ZrRuAl5 (P4/mmm) was studied in r2SCAN, where its resistivity times mean free path along worst axis equals 16.3 ×10⁻¹⁶ Ω m².

LaRhAl4Ge2 (No. 123) was studied in r2SCAN, where its resistivity times mean free path along worst axis equals 38.1 ×10⁻¹⁶ Ω m².

Within r2SCAN+rVV10, La4ScTe5 (No. 139) is found to have a resistivity times mean free path along worst axis of 25.4 ×10⁻¹⁶ Ω m².

Within r2SCAN, Y8CuAl2 (No. 12) is found to have a resistivity times mean free path along worst axis of 44.7 ×10⁻¹⁶ Ω m² and a spin polarisation of current of -19 %.

Within r2SCAN, Y2PdPt3In2 (No. 156) is found to have a resistivity times mean free path along worst axis of 19.4 ×10⁻¹⁶ Ω m².

HfTi3Al3 (No. 176) was studied in r2SCAN, where its resistivity times mean free path along worst axis equals 41.0 ×10⁻¹⁶ Ω m².

Within r2SCAN, Sc2RhAu (No. 123) is found to have a resistivity times mean free path along worst axis of 10.1 ×10⁻¹⁶ Ω m².

Within r2SCAN+rVV10, Ca4Sb2N (I4/mmm) is found to have a resistivity times mean free path along worst axis of 46.2 ×10⁻¹⁶ Ω m².

CaCoPN (P4/nmm) was studied in r2SCAN, where its resistivity times mean free path along worst axis equals 37.7 ×10⁻¹⁶ Ω m².

Sr2CuSn6 (No. 38) was studied in r2SCAN, where its resistivity times mean free path along worst axis equals 133 ×10⁻¹⁶ Ω m².

Ni3Ir (Imm2) was studied in r2SCAN, where its resistivity times mean free path along worst axis equals 12.5 ×10⁻¹⁶ Ω m² and its spin polarisation of current equals 11 %.

Within r2SCAN, SrFeGe2 (P21/m) is found to have a resistivity times mean free path along worst axis of 87.6 ×10⁻¹⁶ Ω m².

Sc6AgGa3 (No. 11) was studied in r2SCAN, where its resistivity times mean free path along worst axis equals 42.0 ×10⁻¹⁶ Ω m² and its spin polarisation of current equals -8 %.

Sr3ZnGe2 (No. 62) was studied in r2SCAN, where its resistivity times mean free path along worst axis equals 296 ×10⁻¹⁶ Ω m².

Ce2UTaN6 (P21/c) was studied in r2SCAN, where its resistivity times mean free path along worst axis equals 159 ×10⁻¹⁶ Ω m² and its spin polarisation of current equals 100 %.

Ba2MgZn3 (Cmcm) was studied in r2SCAN, where its resistivity times mean free path along worst axis equals 85.2 ×10⁻¹⁶ Ω m².